Simulation summary

At the DFT (r2SCAN) level, Nb<sub>2</sub>VAlN<sub>2</sub> [Imm2, No. 44] shows a density of 6.447 g/cm³, a mean distance to the nearest neighbour of 2.004 Å, a lattice constant a of 4.099 Å, a lattice constant b of 4.351 Å, a lattice constant c of 8.427 Å and a mean distance from the Nb site to its 3 nearest neighbours of 2.124 Å.